Calculated properties

Calculations on CH3C(CH)(O)O adsorbed on the Ir (100) facet with r2SCAN+rVV10//rev-vdW-DF2 (remark: the same calculation in rev-vdW-DF2 missed its lab check) yield a formation energy taking CH4(g), H2O(g) and H2(g) as reference states of 2.98 eV.
With transition-state theory with Eckart tunneling on PW6B95-D3(BJ)//ωB97X-D3(BJ), we obtain for the gas-phase protolysis SiH3N(CH3)2 + HN(CH3)2 → SiH2(N(CH3)2)2 + H2 (remark: the same calculation in ωB97M-V missed its lab check on rates) a log10 of the high-pressure-limit rate constant (cm³ molecule⁻¹ s⁻¹) at 100 °C of -31.7, a log10 of the high-pressure-limit rate constant (cm³ molecule⁻¹ s⁻¹) at 200 °C of -28.4, a log10 of the high-pressure-limit rate constant (cm³ molecule⁻¹ s⁻¹) at 300 °C of -26.1 and a log10 of the high-pressure-limit rate constant (cm³ molecule⁻¹ s⁻¹) at 400 °C of -24.5.
With r2SCAN ΔSCF on r2SCAN+rVV10 geometries, we obtain for a surface O atom (bonded to H and 2 La; 0.1 Å above the adsorbate-free surface's top heavy atom) beside the adsorbed product of the step O-Zr(NEtMe)3* + H2O → O-Zr(NEtMe)2(OH)* + HNEtMe (earlier: Zr(NEtMe)4 binds at O-H and loses NEtMe as HNEtMe) on hexagonal La2O3(0001) hydroxylated to 10.0 OH groups/nm² (coverage 0.83 per nm²) (remark: its lab check passed, but had no case like this; one of several forms of this termination; the surface is metastable, as it has a lower form; the substrate's O line converged slowly; the product may have lower forms; a little less sure, as it converged slowly) a ΔBE(O 1s) vs. the substrate peak of 2.31 eV and a final-state contribution to the O 1s core-level shift relative to the substrate peak of 1.40 eV.
With HSE06 hybrid DFT, we obtain for V_O–Cl complex near the a-HfO2/a-SiO2 interface (5.5 Å into the amorphous HfO2 from interface 1) (remark: one site in one model; this method missed its lab check) a one third of the trace of the 17O hyperfine tensor A, atom with the most spin, charge state +2 of -61.8 MHz.
Calculations on the reaction La-O-H* + AlMe3 → La-O-AlMe2* + CH4 (next cycle's ligand exchange; following O-H* + LaCp3 → O-La(C5H5)2* + CpH and then O-La(C5H5)2* + H2O → O-La(C5H5)(OH)* + CpH and then O-La(C5H5)(OH)* + H2O → O-La(OH)2* + CpH; the grafted La is bonded to two O and two OH of the surface) on α-cristobalite SiO2(101) slab with 4.9 single Si–OH groups per square nanometer of surface (1.63 nm² cell) with r2SCAN+rVV10 (remark: the starting surface has a lower form) yield a post-reaction HOMO level of the slab relative to E_vac (any gaseous by-product removed) of -6.36 eV, a vacuum-aligned lowest empty level of the slab after reaction and purge of any gaseous product of -1.32 eV and a Δμ_z per cell (z outward, surface after the step minus surface before, any gaseous product removed) of 0.06 e Å.
With DFT (PBEsol), we obtain for wurtzite AlN with Hf on 6.25% of the cation sites and compensating vacancies on 2.08% of the cation sites ((0001) film at -1% biaxial strain, one quasi-random Al44Hf3N48 cell, uniform polarization reversal through the layered hexagonal structure) (remark: the same calculation in r2SCAN+rVV10 missed its lab check; real films switch at far lower fields) a homogeneous-switching coercive field from the path's steepest slope, forward of 31.4 MV/cm and an intrinsic E_c from the steepest slope of the path (backward) of 31.4 MV/cm.
Calculations on the surface reaction SiHCl3(ads) → SiHCl2(ads) + Cl(ads) on CoSi(100) (Co/Si termination, Co precoverage 20.5 nm⁻²) (1.17 nm² cell) with harmonic transition-state theory on RPBE//rev-vdW-DF2 (remark: it may split as it lands; further bonds break past the saddle; the reactant is unbound in this method, so this means little) yield a log10 of the forward rate constant in s⁻¹ at 200 °C of 6.8, a log10 of the forward rate constant in s⁻¹ at 300 °C of 7.8 and a log10 of the forward rate constant in s⁻¹ at 400 °C of 8.5.
Calculations on the etch step (*Si)2SiBr2 + HBr(g) → (*Si)SiBr3 + *SiH (HBr breaking the Si-Si back bond; once the site has reacted with 1 Br2) on Si(100)(2×1)-Br, one Br atop each dimer atom (1.18 nm² cell) with r2SCAN+rVV10 (remark: includes the strain of a crowded layer; one ligand starts as a bridge to another atom; other bonds change too) yield a d(Si–Br) of the new bond in the product of 2.27 angstrom and a d(Si–H) of the new bond in the product of 1.50 angstrom.
With HSE06 hybrid DFT, we obtain for a Be atom occupying a Ga lattice site complexed with a Fe atom occupying a Ga lattice site in gallium nitride (charge 0, spin 3, about C1 symmetry, nucleus: Be with 3 N at 1.71 to 1.72 Å, part of the defect, 3.16 Å from the atom with the most spin) (remark: a state with opposed spins is lower; not HSE06's ground state) a ⁹Be hyperfine eigenvalue with the smallest magnitude of 0.02 MHz, an intermediate-magnitude principal ⁹Be hyperfine value of -0.23 MHz and a largest-magnitude principal ⁹Be hyperfine value of -0.85 MHz.
Calculations on Sr on Hf's site next to Sr on Hf's site in HfO2 (space group Pca21) (charge -1, spin 1/2, about C1 symmetry, nucleus: Sr with 8 O at 2.33 to 2.96 Å, part of the defect, 2.33 Å from the atom with the most spin) with r2SCAN on HSE06 geometries (remark: the electron may be partly the host's own; the isotropic part lacks core polarization) yield an isotropic hyperfine interaction constant A_iso for ⁸⁷Sr of -24.2 MHz and a ⁸⁷Sr anisotropic hyperfine coupling b (A∥ = a + 2b) of -7.04 MHz.
Calculations on an O atom (bonded to 2 In and 1 Ga; to 1 In and 2 Ga without the defect; 3.31 Å from the defect) at an O vacancy (charge +2; the missing O was bonded to 3 In and 1 Ga; nearest metals Ga at 2.3 Å, In at 2.3 Å, In at 2.4 Å, In at 2.7 Å and Ga at 2.9 Å) in amorphous In-Ga oxide (In:Ga = 1:2) with LAK on r2SCAN geometries (remark: such values missed their lab check; a learned potential made the glass) yield a C_Q(¹⁷O) of 2.73 MHz.
Calculations on a F atom occupying an O lattice site complexed with a Mg atom occupying an Al lattice site in theta-alumina (charge +1, spin 1/2, on the O site with 3 Al at a mean 1.83 Å and the Al site with 6 O at a mean 1.93 Å, about C1 symmetry, nucleus: O with 3 Al at 1.76 to 1.89 Å, 2.95 Å from the atom with the most spin) with DD-PBE0 on HSE06 geometries (remark: HSE06, which gave the structure, may spread the hole too far) yield an isotropic hyperfine interaction with the oxygen-17 nucleus of -5.68 MHz, a ¹⁷O anisotropic hfi parameter (A∥ − a)/2 of -4.89 MHz, a nuclear quadrupole coupling constant of ¹⁷O of 2.61 MHz and a Voronoi spin population of the atom of 0.025 electrons.
Calculations on the homogeneous gas reaction in which RuOF4 and TiCl4 swap ligands to yield RuOClF3 and TiCl3F with transition-state theory with Eckart tunneling on ωB97M-V//ωB97X-D3(BJ) (remark: not checked against measurements) yield a log10 of the high-pressure-limit rate constant (cm³ molecule⁻¹ s⁻¹) at 100 °C of -16.3, a log10 of the high-pressure-limit rate constant (cm³ molecule⁻¹ s⁻¹) at 200 °C of -15.9, a log10 of the high-pressure-limit rate constant (cm³ molecule⁻¹ s⁻¹) at 300 °C of -15.6 and a log10 of the high-pressure-limit rate constant (cm³ molecule⁻¹ s⁻¹) at 400 °C of -15.4.
With r2SCAN ΔSCF on r2SCAN+rVV10 geometries, we obtain for a C atom (bonded to O and W; C-O 1.21 Å, C-W 1.95 Å; one of 2 alike) of intact adsorbed W(CO)6 on bare AlN(10-10) surface (coverage 1.08 per nm²) (remark: its lab check passed, but had no case like this; at best metastable, as a reacted form is lower; a bond of the surface opens; less sure, as electrons probably drifted into a level that the hole pulls down) a binding energy E_b of the carbon 1s level with respect to the vacuum level of the surface without adsorbates (calibrated to one measured line) of 290.65 eV.
With ωB97M-V//ωB97X-D3(BJ), we obtain for the reactant complex of the gas-phase oxidative addition Rh(Me-amd)(CO) + HBr → RhH(Me-amd)Br(CO) (singlet; Me-amd: N,N'-dimethylacetamidinate) (remark: not checked against measurements) a relative enthalpy ΔH at 298 K (isolated reactants taken as zero) of -72.0 kJ mol⁻¹.
With r2SCAN-D4/SMD//B3LYP-D4 with 12 explicit outer waters, we obtain for the ligand substitution [TiO(H2O)5]²⁺ + C2H5NO2 ⇄ [Ti(C2H4NO2)(OH)(H2O)3]²⁺ + 2 H2O in aqueous medium (ligand, in any protonation state: acetohydroxamate) (remark: not checked against measurements, and ωB97M-V/SMD's mean absolute error on binding constants is 2.5 log units) a log_10 K (25 °C) of 8.3.
With r2SCAN+rVV10, we obtain for the reaction OH* + HCOOH → O2CH* + H2O (surface group's replacement) on hydroxylated wz-ZnO(0001) with 5.6 bridging OH per nm² (1.08 nm² cell) (remark: not checked against measurements; the polar slab has an unscreened field; the product isn't quite the equation's) an overall reaction energy, from separated reactants to separated products of -0.99 eV, an energy of the adsorbed products relative to the separated reactants, before desorption of -2.17 eV and an energy cost of desorbing the gaseous product from the surface of 1.17 eV.
Calculations on the etch step (*N)SiF3 + H2S(g) → *NH + SiF3(SH)(g) (H2S breaking the last Si-N back bond; once the site has reacted with 2 HF; the site also has a dative bond) on β-Si3N4(0001) with surface group densities of 6.0 nm⁻² for NH2 and 6.0 nm⁻² for NH (1.50 nm² cell) with r2SCAN+rVV10 (remark: other bonds change too; the reference surface relaxed to a lower form; charges from the smooth valence density) yield a Bader charge of the reacting Si atom at the transition state of 3.22 e, a Bader charge of the reacting N atom at the transition state of -2.12 e, a Bader charge of the reacting S atom at the transition state of -0.49 e and a Bader charge of the reacting H atom at the transition state of 0.37 e.
Calculations on vacancy-assisted diffusion of substitutional Pd on N sites in TiAlN2 (space group I41/amd) (an ordered alloy) with optB86b-vdW on r2SCAN geometries (remark: not checked against measurements) yield a vacancy–solute binding energy, positive for attraction of 0.95 eV.
Calculations on an O atom (bonded to 1 In and 3 Zn; 3.74 Å from the defect) at interstitial H (charge +1; as a hydroxyl; nearest metals Zn at 2.4 Å, Zn at 2.4 Å, Zn at 2.5 Å, In at 2.7 Å and Zn at 2.7 Å) in amorphous In-Zn oxide (In:Zn = 1:5) with HSE06 on r2SCAN geometries (remark: such values missed their lab check; a learned potential made the glass) yield a C_Q(¹⁷O) of -2.57 MHz.
Calculations on vacancy-mediated migration of La in rhodium aluminide (space group Pm-3m) (on Al's site, paired with a vacancy of Al) with PBEsol on r2SCAN geometries (remark: not checked against measurements; an upper bound; activation energies built on it missed their lab check) yield an activation energy for migration in three dimensions of 2.09 eV and a highest saddle-point energy for solute jumps, relative to the most stable solute–vacancy pair of 0.25 eV.
With DD-PBE0 on HSE06 geometries, we obtain for a Ge atom occupying a Zr lattice site complexed with a Si atom occupying a Zr lattice site in monoclinic zirconia (charge +1, spin 1/2, about C1 symmetry, nucleus: Ge with 5 O at 1.80 to 1.93 Å, part of the defect, 4.77 Å from the atom with the most spin) a germanium-73 quadrupole coupling constant (QCC) of -22.7 MHz and a Voronoi spin population of the atom of 0.000 electrons.
Calculations on a Cl atom (in AlCl2; bonded to Al) of the adsorbed product of the step O-H* + AlCl3 → O-AlCl2* + HCl on hydroxylated (010) face of beta-Ga2O3 bearing 5.8 terminal and 5.8 bridging OH groups per square nanometer (coverage 0.73 per nm²) with r2SCAN ΔSCF on r2SCAN+rVV10 geometries (remark: not checked against measurements; the product may have lower forms) yield a Cl 2p3/2 XPS chemical shift referenced to the Cl atom bonded to Al in the free AlCl3 molecule of -3.09 eV, a ΔBE_initial(Cl 2p3/2) vs. Cl bonded to Al in AlCl3(g) of -2.07 eV and a final-state contribution to the Cl 2p3/2 core-level shift relative to Cl bonded to Al in gas-phase AlCl3 of -1.02 eV.
With r2SCAN+rVV10, we obtain for the reaction SiH3(NiPr2) → SiH3* + NiPr2* (dissociative adsorption) on bare Ta(110) facet (1.23 nm² cell) (remark: this method missed its lab check on barriers; a barrierless path may exist; a lower path may exist; other bonds change too) an activation energy for the back reaction of 1.69 eV.
Calculations on an O atom (bonded to 3 In and 1 Zn; 3.98 Å from the defect) at interstitial H (charge +1; as a hydroxyl; nearest metals Zn at 2.5 Å, In at 2.6 Å, In at 2.6 Å, In at 3.0 Å and Zn at 3.2 Å) in non-crystalline In-Zn oxide of metal composition In:Zn = 5:1 with HSE06 on r2SCAN geometries (remark: such values missed their lab check; a learned potential made the glass) yield a C_Q(¹⁷O) of -2.14 MHz.
Calculations on an O vacancy in amorphous InGaZnO4 of low density (5.24 g/cm³) (168-atom sample no. 3) with r2SCAN meta-GGA (remark: a learned potential made the glass; not checked against measurements; the RPA puts such levels lower in energy; corrected for the glass's own relaxation) yield a depth of the thermodynamic transition level ε(+2/0) below the CBM, using the most stable site for each charge of -0.27 eV.
Calculations on anatase TiO2 with 3 V for Ti and 1 Li for Ti in 16 formula units (lowest arrangement found, stress-free, space group P1, the ideal anatase cell's axes a ≤ b) with DFT-LDA (remark: the same calculation in PBEsol on the r2SCAN+rVV10 structure missed its lab check) yield an optical dielectric constant along the a axis of 6.90, an optical dielectric constant along the b axis of 6.70 and a high-frequency dielectric constant along c of 6.29.
Calculations on CoSi2 growth by thermal ALD from cobalt acetylacetonate, Co(acac)2, followed by Si2H6 on a CoSi2(110) surface terminated by both Co and Si (doses: 10 Pa for 2 s then 100 Pa for 10 s, with 5 s purges, acac: acetylacetonate) with a mean-field microkinetic model on r2SCAN+rVV10//rev-vdW-DF2 (worse than guessing on published processes) (remark: this model missed its lab check; the model has no sink for the precursor's carbon, so any that stays limits growth; the precursor may be bound too weakly, as this method favours another spin; no growth of CoSi2, with solid C favoured; that may be false, as this functional puts deposition too far uphill) yield a net areal density of Co atoms added per cycle at 200 °C of 0.00 atoms/nm², a net areal density of Si atoms added per cycle at 200 °C of 0.00 atoms/nm², a net areal density of Co atoms added per cycle at 300 °C of 0.00 atoms/nm², a net areal density of Si atoms added per cycle at 300 °C of 0.00 atoms/nm², a net areal density of Co atoms added per cycle at 400 °C of 0.00 atoms/nm² and a net areal density of Si atoms added per cycle at 400 °C of 0.00 atoms/nm².
With transition-state theory on HSE06-D3(BJ)//r2SCAN+rVV10, we obtain for the reaction PH3(g) → PH2* + H* (dissociative adsorption) at neighbouring atoms of two dimers in one row (bare Ge and bare Ge) on clean Si(001)-2×1 (2.36 nm² cell) (remark: r2SCAN+rVV10 missed its lab check on barriers; a state with two lone dangling bonds may have a lower, spin-polarized form) a log₁₀ of the rate of crossing the barrier from the gas, per free site, in s⁻¹, at p = 1 Torr and T = 600 °C of 4.7, a log₁₀ of the rate of crossing the barrier from the gas, per free site, in s⁻¹, at p = 1 Torr and T = 800 °C of 4.4 and a log₁₀ of the rate of crossing the barrier from the gas, per free site, in s⁻¹, at p = 1 Torr and T = 1000 °C of 4.1.
With r2SCAN+rVV10 on r2SCAN geometries, we obtain for an added Ni atom in a-As2Se3 (Fermi level at mid-gap) (remark: the same calculation in r2SCAN missed its lab check; a learned potential made the glass; the guest binds to a flaw of the glass in some cells) an energetically favored charge state of 0.00 e.
Calculations on an interstitial Au in organosilicate glass (SiCOH) with CH2 making up a quarter of the inter-silicon bridges (charge 0, mean over cells) with r2SCAN meta-GGA (remark: the glass is a bond-switching model) yield a Bader charge of Au in the initial-state minimum before the hop of -0.15 e, a total magnetic moment in the initial state of migration of 1 μ_B, a nearest-neighbour distance of Au in the initial state of migration of 2.37 angstrom and a strain energy of the glass in the initial state of migration of 1.37 eV.
With HSE06 hybrid DFT, we obtain for a Sb atom occupying a Sn lattice site complexed with a missing Sn atom in cassiterite (tin dioxide) (in its lowest form at each charge) (remark: not checked against measurements) a transition level ε(−3/−2) measured from the VBM of 2.12 eV, a pressure coefficient of the (-2/-3) charge transition level with respect to the valence band edge of 8 meV/GPa and a shift per unit pressure of the (-2/-3) trap depth measured from the conduction band edge, E_C − E_T of 47 meV/GPa.